CaHf15O31 (space group P1) | fully quasi-harmonic phonons in HSE06 (with r²SCAN's k-mesh correction) | average linear thermal expansion coefficient at 300 K (HSE06, full QHA): 5.8 ppm/°C
wurtsalt ZnZrN2 (space group P3m1) | PBEsol, with HSE06's band energies | hole mobility weighted by the density-of-states effective mass to the power 3/2: 83 cm² V⁻¹ s⁻¹ | ab-plane hole mobility μ$_h$ for tetragonal, trigonal or hexagonal symmetry: 140 cm² V⁻¹ s⁻¹
Zn$_4$TeSe$_2$S (space group I$\bar{4}$2m, tetragonal) | r²SCAN+rVV10 | formation energy from the elements: -0.77 eV per atom
CaAgAs (space group P$\bar{6}$2m, hexagonal), (11$\bar{2}$2) slab | r²SCAN | surface energy: 0.91 J/m2
ordered Mg$_{0.6}$Hg$_{0.4}$Se (space group C2, monoclinic), (30$\bar{2}$) slab | r²SCAN | ionization potential (IP): 6.10 eV
InNbO$_3$ (space group R$\bar{3}$, rhombohedral), (0001) slab | r²SCAN | surface energy: 0.04 J/m2
Pb$_3$MoO$_6$ (space group C2/c, monoclinic) | r²SCAN+rVV10 | magnetic moment per atom: 0.00 Bohr magnetons per atom
CaAlTaO5 (space group C2/c) | HSE | calculated smallest valence-to-conduction band separation at the same k-point: 5.65 eV
Suzuki-type Na$_6$CdCl$_8$ | GLLB-SC | calculated minimum direct gap minus fundamental gap from GLLB-SC: 0.00 eV
ordered Sn$_{0.25}$Ge$_{0.75}$Te (space group R3m, rhombohedral) | r²SCAN+rVV10 | formation energy from the elements: -0.09 eV per atom
CrB-type PrNi | r²SCAN | formation energy from the elements: -0.23 eV per atom [measured: formation enthalpy -56.2 kJ/mol (298 K, high temperature calorimetry)]
Sc$_4$Mg$_5$ (space group I4/mmm, tetragonal) | r²SCAN | formation energy from the elements: -0.03 eV per atom
Nb$_6$Mo$_5$Ru (space group Immm, orthorhombic) | linear response in r²SCAN | electron-phonon coupling constant: 0.30
Mg2Cd3Se5 (space group I-4m2) | Boltzmann equation in r²SCAN | coherence fraction κ$_C$/(κ$_P$ + κ$_C$) at 300 K from r2SCAN BTE calculations: 1.81 % | lattice thermal conductivity anisotropy ratio κ$_{max}$/κ$_{min}$ at 300 K (BTE, r2SCAN): 1.41 | lattice contribution to the thermal conductivity along the least conducting axis at 300 K, calculated by solving the BTE with the r²SCAN functional: 4.31 W/m·K | mean relative phonon linewidth at 300 K (BTE, r2SCAN): 1.40 % | r²SCAN-calculated mean κ$_{ph}$ at 300 K: 5.47 W/m·K
TiV$_2$O$_4$ (space group Fd$\bar{3}$m, cubic), temperature: 300 | Boltzmann equation in PET-OMat, on a structure that the potential relaxed and DFT didn't (remark: without scattering by spins) | lattice thermal conductivity along the b axis at 300 K from the Boltzmann transport equation with a machine-learning potential: 26.50 W/m·K | c-axis phonon thermal conductivity κ$_{ph}$ at T = 300 K (Boltzmann transport equation, MLFF): 26.50 W/m·K
wurtz-stannite Li$_2$CdGeS$_4$ | r²SCAN+rVV10 | formation energy from the elements: -1.00 eV per atom
delafossite YCuO$_2$ (space group R$\bar{3}$m, rhombohedral) | HSE | Λ at κ$_{cum}$/κ$_L$ = 0.5 (HSE06 phonon BTE, 300 K): 188.6 nm | four-phonon scattering fraction for heat-carrying phonons at 300 K (BTE, HSE06): 9.0 % | largest principal value of the lattice thermal conductivity tensor at 300 K (HSE06, phonon BTE): 36.74 W/m·K
Y5SbTe4 (space group I4/mmm), (001) surface | r²SCAN | surface energy: 0.29 J/m2
ordered HgTe$_{0.25}$Se$_{0.75}$ (space group Pmn2$_1$, orthorhombic) | r²SCAN+rVV10 | formation energy from the elements: -0.20 eV per atom
MnFe$_2$Sn$_3$ (space group Cmmm, orthorhombic), (010) slab | r²SCAN | surface energy: 1.03 J/m2
GdSn (space group Cmcm, orthorhombic) | r²SCAN | formation energy from the elements: -0.81 eV per atom
yttrium platinum bismuthide (YPtBi) (space group F$\bar{4}$3m, cubic) | r²SCAN+rVV10 (remark: only rough, in a semimetal) | ω$_p$,mid/ω$_p$,max (principal values): 1
V2NiGa (space group Immm) | r²SCAN | charge-current spin polarization P$_j$ (majority spin positive): 0.00 % | ω$_p$,min over all directions: 2.51 eV | largest principal plasma frequency: 4.64 eV | ρ$_{0λ}$: 12.7 10⁻¹⁶ Ω m² | ρ$_{0λ}$ along the optimal transport axis: 8.2 10⁻¹⁶ Ω m² | (ρλ)_max (worst axis): 34.7 10⁻¹⁶ Ω m²
orthorhombic Gd$_2$TiO$_5$ | r²SCAN+U | K$_0$: 142 GPa